CdHfCl6 (R3) by PBE (remark: doubtful: it includes the strain energy of another functional's geometry) -> formation energy -1.6 eV per atom
tetragonal WSi2 (I4/mmm), V substituting for W, under -1.2% of biaxial strain in the (001) plane, 1 in 9 by PBEsol -> lattice constant a 3.165 Å, lattice constant c 7.842 Å, mean distance from the doped site to its 10 nearest neighbours 2.565 Å, change in volume per atom -0.143 %
(11-20)-oriented rhombohedral ZrSiC2 surface (R3m), slab thickness = 8.2 Å by LDA -> ionization potential 4.0 eV
(11-20)-oriented hexagonal TiTaSi2 surface (P-6m2), slab thickness = 7.3 Å by PET-OMAD-S (machine-learned potential) -> surface energy 2.0 J/m²
hexagonal Ta2NbN3 (P-6), neutral point defect V_Ta (3-fold site), supercell of 36 atoms by PBE -> density of states within about 0.4 eV of the Fermi level 0.222 states/eV per atom
(001)-oriented monoclinic ordered Ge0.2Si0.8 surface (C2/m), d_slab = 8.3 Å, hydrogen termination by HSE06@PBE -> ionization potential 5.4 eV
(001)-oriented orthorhombic PbF2 surface, slab thickness = 11.5 Å by PBE -> ionization potential 6.5 eV
(110)-oriented cubic MnZn surface (Pm-3m), slab thickness = 10.4 Å by PBEsol -> density of states within about 0.2 eV of the Fermi level 0.776 states/eV per atom, spin polarisation near the Fermi level -58.44 %, largest spin moment on one atom 3.363 μB
tetragonal Ru4RhCoAl6 (P4mm) by PBEsol -> density of states within about 0.4 eV of the Fermi level 0.552 states/eV per atom
Al2PAs (Cm) by r2SCAN -> calculated band gap 1.7 eV
rock-salt InSe (Fm-3m) by LDA -> density of states within about 0.4 eV of the Fermi level 0.423 states/eV per atom
ZrTiTe4, sheet by r2SCAN+SOC -> density of states within about 0.4 eV of the Fermi level 0.336 states/eV per atom
corundum-type In2O3 (R-3c), point defect Ce_In, 12.5% Ce doping by PBEsol -> lattice constant a 5.582 Å, lattice constant c 14.68 Å, mean distance from the doped site to its 6 nearest neighbours 2.316 Å, change in volume per atom 3.858 %
BaAg2Ga (R-3m), (11-20) surface, 9.1 Å film by PBEsol -> density of states within about 0.2 eV of the Fermi level 0.744 states/eV per atom
rhombohedral ordered Hg0.5Zn0.5Se (R3m), neutral point defect V_Zn, vs. pure elements, 28 atoms/cell by PET-OMat-S (machine-learned potential) -> formation energy 2.6 eV
monoclinic YScSi2O7 (C2), neutral point defect O_i, vs. pure elements, 33 atoms/cell by r2SCAN (remark: doubtful: it includes the strain energy of another functional's geometry) -> formation energy 1.6 eV
BiSbSeTe2 (C2/m), sheet, 2 layers by PBE+D3(BJ) -> mean distance to the nearest neighbour 2.988 Å, height between the outermost atoms 17.08 Å, mean spacing of the layers 9.918 Å
(110)-oriented tetragonal NiW surface (P4/mmm), slab thickness = 9.4 Å by PBEsol -> work function 4.5 eV
trigonal In5GaP5Sb (P3m1), point defect Se_P (site 3 of 5), 20% Se doping by rSCAN (remark: doubtful) -> net spin moment of the cell 0.105 μB, largest spin moment on one atom 0.029 μB
(10-10)-oriented rhombohedral ordered Ba2Hg0.5Cd0.5Sn surface (R-3m), slab thickness = 6.9 Å by PBE -> calculated band gap 0.0 eV
(100)-oriented tetragonal ordered LaGa0.5Al0.5O3 surface (I4/m), slab thickness = 10.8 Å by SevenNet-l3i5 (machine-learned potential) -> surface energy 1.0 J/m²
rhombohedral PbBi2Te4 (R3m), neutral point defect Cu_i, supercell of 28 atoms by rev-vdW-DF2 -> largest shift of a host atom 0.302 Å
(10-10)-oriented 4H-ZnS surface (P6_3mc), slab thickness = 13.3 Å by PBE -> electron affinity 4.0 eV [expt.: ZnS (phase not stated): electron affinity 3.9 eV (300 K)]
rhombohedral ZnSiO3 (R3c) by rigid-ion Morse (force field) -> bulk modulus 190 GPa [expt.: ZnSiO3 (ilmenite): bulk modulus 216 GPa (K' assumed 4, static compression XRD)]
MoGeSi (Pmn21), (100) surface, 3.4 Å film by LDA -> calculated band gap 0.0 eV
(100)-oriented α-MoGe2 surface, slab thickness = 6.3 Å by PBE (remark: doubtful: it includes the strain energy of another functional's geometry) -> surface energy 1.7 J/m²
B2CS (R3m), neutral S-on-C antisite, 28-atom cell by PBEsol -> mean outward shift of the defect site's first shell of neighbours 0.269 Å, largest shift of a host atom 0.280 Å
Sr2Ca2SnGe (Pmn21) by PET-OMat-S (machine-learned potential) -> formation energy -0.6 eV per atom
(11-20)-oriented rhombohedral ordered In0.5Ga0.5N surface (R-3m), slab thickness = 9.4 Å by LAK (remark: doubtful: it includes the strain energy of another functional's geometry) -> surface energy 1.4 J/m²
trigonal ordered Hf0.5Zr0.5S2 (P-3m1) by B3LYP -> calculated widest gap near the Fermi level 2.028 eV, calculated gap between filled and empty levels 2.028 eV
(110)-oriented monoclinic Na2PS3 surface (C2/m), slab thickness = 16.7 Å by HSE06@PBE -> calculated smallest direct gap 4.241 eV
(100)-oriented orthorhombic HfZrN surface (Pmn2_1), slab thickness = 4.9 Å by PBE -> density of states within about 0.2 eV of the Fermi level 0.899 states/eV per atom